Simulation summary

Task: estimate the HSE06 on r2SCAN geometries result for an O atom (bonded to 3 In and 1 Zn; 3.91 Å from the defect) at an O vacancy with one H 2.5 Å away (charge -1; as H on metal; the missing O was bonded to 4 In; the metals nearest to the vacant site are In at 1.9 Å, In at 2.0 Å, In at 2.0 Å, In at 2.4 Å and In at 3.7 Å) in amorphous oxide with a metal composition of In:Ga:Zn = 4:1:1 (remark: such values missed their lab check; a learned potential made the glass; the structure isn't a minimum in HSE06; it may ionize in a larger cell; metals trap two of the electrons, and in HSE06 such forms are almost never as stable as charge +1; includes a lasting rearrangement of the glass).
Answer: ¹⁷O quadrupole coupling constant (C_Q) 2.46 MHz

Task: estimate the HSE06 on r2SCAN geometries result for an O atom (bonded to 2 In, 1 Ga and 2 Zn; 3.29 Å from the defect) at an O vacancy with one H 3.1 Å away (charge -1; as H on metal; the missing O was bonded to 2 Ga and 1 Zn; the metals nearest to the vacant site are In at 1.8 Å, Zn at 2.1 Å, Ga at 2.7 Å, In at 3.0 Å and Ga at 3.1 Å) in amorphous oxide with a metal composition of In:Ga:Zn = 1:1:2 (remark: such values missed their lab check; a learned potential made the glass; it may ionize in a larger cell; metals trap two of the electrons, and in HSE06 such forms are almost never as stable as charge +1).
Answer: ¹⁷O quadrupole coupling constant (C_Q) -1.49 MHz

Task: estimate the r2SCAN result for an O atom (bonded to 2 In and 2 Ga; 3.64 Å from the defect) at interstitial H (charge +1; as a hydroxyl; nearest metals Ga at 2.3 Å, Ga at 2.4 Å, In at 2.5 Å, Ga at 3.0 Å and In at 3.0 Å) in amorphous In-Ga-O with In:Ga = 1:2 (remark: such values missed their lab check; a learned potential made the glass).
Answer: ¹⁷O quadrupole coupling constant (C_Q) -1.98 MHz and η (EFG) 0.74

Task: estimate the LAK on r2SCAN geometries result for an O atom (bonded to 4 Ga; 2.62 Å from the defect) at an O vacancy holding one H (charge +1; as H on metal; the missing O was bonded to 3 Ga; nearest metals Ga at 1.8 Å, Ga at 1.8 Å, Ga at 2.0 Å, Zn at 2.9 Å and Ga at 3.0 Å) in amorphous Ga-Zn-O with Ga:Zn = 5:1 (remark: such values missed their lab check; a learned potential made the glass; the sign means little, as η is near 1).
Answer: ¹⁷O quadrupole coupling constant (C_Q) 2.29 MHz

Task: estimate the LAK on r2SCAN geometries result for an O atom (bonded to 3 In and 1 Ga at 1.85 to 2.40 Å) in amorphous oxide with a metal composition of In:Ga:Zn = 10:1:1 (undefected host, quenched structure no. 6) (remark: such values missed their lab check; a learned potential made the glass).
Answer: ¹⁷O quadrupole coupling constant (C_Q) -2.61 MHz

Task: estimate the r2SCAN result for an O atom (bonded to 2 In and 2 Zn; 3.12 Å from the defect) at an O vacancy holding one H (charge -1; as H on metal; the missing O was bonded to 1 In and 3 Zn; nearest metals Zn at 1.8 Å, Zn at 2.0 Å, Zn at 2.2 Å, In at 2.7 Å and Zn at 3.0 Å) in amorphous In-Zn oxide (In:Zn = 1:5) (remark: such values missed their lab check; a learned potential made the glass; it may ionize in a larger cell; metals trap two of the electrons, and in HSE06 such forms are almost never as stable as charge +1; includes a lasting rearrangement of the glass).
Answer: ¹⁷O quadrupole coupling constant (C_Q) 2.39 MHz and η (EFG) 0.49

Task: estimate the r2SCAN result for an O atom (bonded to 1 Ga and 2 Zn; 3.93 Å from the defect) at interstitial H (charge -1; as a hydroxyl; nearest metals Zn at 2.4 Å, Ga at 2.4 Å, Ga at 2.6 Å, Ga at 2.8 Å and Zn at 3.1 Å) in amorphous oxide with a metal composition of In:Ga:Zn = 1:3:6 (remark: such values missed their lab check; a learned potential made the glass; metals trap two of the electrons, and in HSE06 such forms are almost never as stable as charge +1).
Answer: ¹⁷O quadrupole coupling constant (C_Q) 5.06 MHz and η (EFG) 0.29

Task: estimate the r2SCAN with semicore states result for an O atom (bonded to 3 In at 2.06 to 2.14 Å) (the lower in coupling of 2 such) in amorphous In2O3 (defect-free, quenched sample 6) (remark: such values missed their lab check; a learned potential made the glass).
Answer: ¹⁷O quadrupole coupling constant (C_Q) 4.02 MHz

Q: What does HSE06 on r2SCAN geometries give for an O atom (bonded to 3 In and 1 Ga; 2.62 Å from the defect) at an O vacancy (charge +2; the missing O was bonded to 2 In and 1 Ga; nearest metals In at 2.2 Å, In at 2.2 Å, Ga at 2.9 Å, In at 3.1 Å and Ga at 3.2 Å) in amorphous In-Ga oxide (In:Ga = 2:1) (remark: such values missed their lab check; a learned potential made the glass)?
A: The ¹⁷O quadrupole coupling constant (C_Q) is -2.85 MHz.

Q: What does r2SCAN give for an O atom (bonded to 1 Ga and 3 Zn; 3.04 Å from the defect) at an O vacancy (charge +2; the missing O was bonded to 4 Zn; nearest metals Zn at 1.9 Å, Zn at 2.0 Å, Zn at 2.3 Å, Zn at 2.4 Å and Ga at 2.9 Å) in amorphous Ga-Zn-O with Ga:Zn = 1:5 (remark: such values missed their lab check; a learned potential made the glass)?
A: The ¹⁷O quadrupole coupling constant (C_Q) is 3.45 MHz and the η (EFG) is 0.50.

Task: estimate the r2SCAN result for an O atom (bonded to 2 Ga and 1 Zn; 3.68 Å from the defect) at interstitial H (charge -1; as a hydroxyl; nearest metals Zn at 2.4 Å, Ga at 2.4 Å, Zn at 2.4 Å, Zn at 2.6 Å and Ga at 3.2 Å) in amorphous Ga-Zn-O with Ga:Zn = 1:1 (remark: such values missed their lab check; a learned potential made the glass; metals trap two of the electrons; includes a lasting rearrangement of the glass).
Answer: ¹⁷O quadrupole coupling constant (C_Q) 4.80 MHz and η (EFG) 0.74

Task: estimate the HSE06 on r2SCAN geometries result for an O atom (bonded to 2 In and 2 Ga; 3.28 Å from the defect) at an O vacancy (charge 0; the missing O was bonded to 3 Ga; nearest metals Ga at 1.4 Å, Ga at 1.8 Å, Ga at 2.2 Å, Ga at 3.4 Å and Ga at 3.4 Å) in amorphous In-Ga oxide (In:Ga = 1:5) (remark: such values missed their lab check; a learned potential made the glass).
Answer: ¹⁷O quadrupole coupling constant (C_Q) -2.19 MHz

Task: estimate the r2SCAN result for an O atom (neighbours Ga at 1.90 Å (which has 5 O), In at 2.17 Å (6 O), In at 2.23 Å (4 O), In at 2.41 Å (5 O); 2.73 Å from the defect) at interstitial H (charge -1; as H on metal; nearest metals Zn at 1.7 Å, In at 1.8 Å, Zn at 2.8 Å, Ga at 3.1 Å and In at 3.2 Å) in amorphous oxide with a metal composition of In:Ga:Zn = 3:1:1 (remark: such values missed their lab check; a learned potential made the glass; usually not the lowest form at this charge).
Answer: ¹⁷O quadrupole coupling constant (C_Q) 3.06 MHz and η (EFG) 0.76

Task: estimate the LAK on r2SCAN geometries result for an O atom (bonded to 4 In at 2.12 to 2.34 Å) in amorphous In-Zn-O with In:Zn = 1:2 (undefected host, quenched structure no. 4) (remark: such values missed their lab check; a learned potential made the glass).
Answer: ¹⁷O quadrupole coupling constant (C_Q) 2.43 MHz

Q: What does r2SCAN with semicore states give for an O atom (bonded to 3 Ga at 1.82 to 1.94 Å) (the higher in coupling of 2 such) in glassy Ga₂O₃ (undefected host, quenched structure no. 8) (remark: such values missed their lab check; a learned potential made the glass)?
A: The ¹⁷O quadrupole coupling constant (C_Q) is 6.72 MHz.

Q: What does HSE06 on r2SCAN geometries give for an O atom (bonded to 4 Zn; 3.73 Å from the defect) at an O vacancy with one H 3.6 Å away (charge -1; as H on metal; the missing O was bonded to 1 In and 3 Zn; the metals nearest to the vacant site are In at 2.0 Å, Zn at 2.1 Å, In at 2.4 Å, In at 2.6 Å and Zn at 3.1 Å) in amorphous In-Zn oxide (In:Zn = 1:1) (remark: such values missed their lab check; a learned potential made the glass; it may ionize in a larger cell; metals trap two of the electrons, and in HSE06 such forms are almost never as stable as charge +1)?
A: The ¹⁷O quadrupole coupling constant (C_Q) is 2.63 MHz.

Q: What does r2SCAN with semicore states give for an O atom (bonded to 2 Ga and 1 Zn at 1.87 to 2.02 Å) (the higher in coupling of 2 such) in amorphous Ga-Zn oxide (Ga:Zn = 2:1) (defect-free, quenched sample 8) (remark: such values missed their lab check; a learned potential made the glass)?
A: The ¹⁷O quadrupole coupling constant (C_Q) is 6.24 MHz.

Q: What does r2SCAN with semicore states give for an O atom (bonded to 4 In at 2.13 to 2.24 Å) in amorphous In-Ga-O with In:Ga = 3:1 (undefected host, quenched structure no. 7) (remark: such values missed their lab check; a learned potential made the glass)?
A: The ¹⁷O quadrupole coupling constant (C_Q) is 2.74 MHz.

Task: estimate the LAK on r2SCAN geometries result for an O atom (bonded to 4 In at 2.17 to 2.29 Å) in amorphous In-Zn-O with In:Zn = 5:1 (undefected host, quenched structure no. 4) (remark: such values missed their lab check; a learned potential made the glass).
Answer: ¹⁷O quadrupole coupling constant (C_Q) 2.55 MHz

Task: estimate the LAK on r2SCAN geometries result for an O atom (bonded to 2 In and 1 Zn at 2.01 to 2.10 Å) in amorphous In-Zn-O with In:Zn = 2:1 (undefected host, quenched structure no. 8) (remark: such values missed their lab check; a learned potential made the glass).
Answer: ¹⁷O quadrupole coupling constant (C_Q) 5.07 MHz

Q: What does r2SCAN give for an O atom (bonded to 1 In, 1 Ga and 2 Zn; 2.81 Å from the defect) at an O vacancy (charge +2; the missing O was bonded to 1 Ga and 2 Zn; nearest metals Zn at 2.2 Å, Ga at 2.7 Å, Zn at 2.8 Å, Zn at 3.0 Å and Ga at 3.5 Å) in amorphous phase of InGaZnO₄ (3 K/ps quench) (remark: such values missed their lab check; a learned potential made the glass; includes a lasting rearrangement of the glass)?
A: The ¹⁷O quadrupole coupling constant (C_Q) is 4.15 MHz and the η (EFG) is 0.56.

Task: estimate the HSE06 on r2SCAN geometries result for an O atom (bonded to 1 In, 1 Ga and 1 Zn; 3.21 Å from the defect) at an O vacancy holding one H (charge -1; as H on metal; the missing O was bonded to 1 Ga and 3 Zn; nearest metals Ga at 1.8 Å, Zn at 1.9 Å, Zn at 2.5 Å, Zn at 2.9 Å and Zn at 3.3 Å) in amorphous oxide with a metal composition of In:Ga:Zn = 2:1:3 (remark: such values missed their lab check; a learned potential made the glass; it may ionize in a larger cell; metals trap two of the electrons, and in HSE06 such forms are almost never as stable as charge +1).
Answer: ¹⁷O quadrupole coupling constant (C_Q) 5.41 MHz

Task: estimate the r2SCAN result for an O atom (bonded to 1 In and 2 Ga; 3.03 Å from the defect) at interstitial H (charge -1; as H on metal; nearest metals Zn at 1.6 Å, Zn at 1.8 Å, In at 2.6 Å, Ga at 3.1 Å and Ga at 3.4 Å) in amorphous In-Ga-Zn oxide (In:Ga:Zn = 2:3:1) (remark: such values missed their lab check; a learned potential made the glass; usually not the lowest form at this charge; includes a lasting rearrangement of the glass).
Answer: ¹⁷O quadrupole coupling constant (C_Q) 4.35 MHz and η (EFG) 0.40

Q: What does r2SCAN give for an O atom (bonded to 3 In and 1 Zn; 3.13 Å from the defect) at two interstitial H from a split H2 (charge 0; as one H on metal and a hydroxyl; the metals nearest to either H are Zn at 1.6 Å, Zn at 1.9 Å, Ga at 2.3 Å, Zn at 2.5 Å and In at 2.7 Å) in amorphous oxide with a metal composition of In:Ga:Zn = 3:1:2 (remark: such values missed their lab check; a learned potential made the glass; includes a lasting rearrangement of the glass)?
A: The ¹⁷O quadrupole coupling constant (C_Q) is -2.19 MHz and the η (EFG) is 0.75.

Task: estimate the r2SCAN with semicore states result for an O atom (bonded to 1 In and 2 Ga at 1.84 to 2.27 Å) in amorphous oxide with a metal composition of In:Ga:Zn = 1:2:1 (undefected host, quenched structure no. 5) (remark: such values missed their lab check; a learned potential made the glass).
Answer: ¹⁷O quadrupole coupling constant (C_Q) -3.77 MHz

Q: What does LAK on r2SCAN geometries give for an O atom (bonded to 1 Ga and 2 Zn; to 1 Ga and 3 Zn without the defect; 3.72 Å from the defect) at an O vacancy (charge 0; the missing O was bonded to 4 Zn; nearest metals Zn at 1.6 Å, Zn at 1.9 Å, Zn at 1.9 Å, Zn at 3.0 Å and In at 3.6 Å) in amorphous oxide with a metal composition of In:Ga:Zn = 1:1:4 (remark: such values missed their lab check; a learned potential made the glass)?
A: The ¹⁷O quadrupole coupling constant (C_Q) is 3.42 MHz.

Task: estimate the r2SCAN with semicore states result for an O atom (bonded to 3 Ga and 1 Zn at 1.90 to 2.15 Å) in amorphous oxide with a metal composition of In:Ga:Zn = 1:3:2 (undefected host, quenched structure no. 8) (remark: such values missed their lab check; a learned potential made the glass).
Answer: ¹⁷O quadrupole coupling constant (C_Q) 2.85 MHz

Q: What does HSE06 on r2SCAN geometries give for an O atom (bonded to 2 In and 2 Ga; 3.59 Å from the defect) at interstitial H (charge -1; as a hydroxyl; nearest metals In at 2.7 Å, Zn at 2.7 Å, Ga at 2.8 Å, Zn at 2.8 Å and Zn at 3.3 Å) in amorphous oxide with a metal composition of In:Ga:Zn = 5:1:6 (remark: such values missed their lab check; a learned potential made the glass; it may ionize in a larger cell; metals trap two of the electrons, and in HSE06 such forms are almost never as stable as charge +1)?
A: The ¹⁷O quadrupole coupling constant (C_Q) is 3.23 MHz.

Q: What does LAK on r2SCAN geometries give for an O atom (bonded to 3 In; to 4 In without the defect; 3.94 Å from the defect) at interstitial H (charge +1; as a hydroxyl; nearest metals Ga at 2.5 Å, In at 2.7 Å, Zn at 2.8 Å, Ga at 3.1 Å and In at 3.1 Å) in amorphous oxide with a metal composition of In:Ga:Zn = 3:2:1 (remark: such values missed their lab check; a learned potential made the glass; includes a lasting rearrangement of the glass)?
A: The ¹⁷O quadrupole coupling constant (C_Q) is 3.90 MHz.

Q: What does LAK on r2SCAN geometries give for an O atom (bonded to 2 In and 2 Ga; to 1 In and 2 Ga without the defect; 3.30 Å from the defect) at an O vacancy (charge 0; the missing O was bonded to 1 In and 2 Ga; nearest metals Ga at 1.8 Å, In at 1.8 Å, Ga at 2.6 Å, Ga at 3.3 Å and Ga at 3.3 Å) in amorphous oxide with a metal composition of In:Ga:Zn = 1:4:1 (remark: such values missed their lab check; a learned potential made the glass)?
A: The ¹⁷O quadrupole coupling constant (C_Q) is 2.77 MHz.

Task: estimate the LAK on r2SCAN geometries result for an O atom (neighbours Zn at 1.91 Å (which has 4 O), Zn at 1.93 Å (4 O), In at 2.15 Å (4 O); 3.33 Å from the defect) at an O vacancy holding one H (charge -1; as H on metal; the missing O was bonded to 3 In and 1 Zn; nearest metals In at 1.6 Å, In at 2.0 Å, Zn at 2.3 Å, In at 2.7 Å and In at 3.6 Å) in amorphous In-Zn-O with In:Zn = 1:3 (remark: such values missed their lab check; a learned potential made the glass; it may ionize in a larger cell; metals trap two of the electrons, and in HSE06 such forms are almost never as stable as charge +1).
Answer: ¹⁷O quadrupole coupling constant (C_Q) 4.34 MHz and η (EFG) 0.67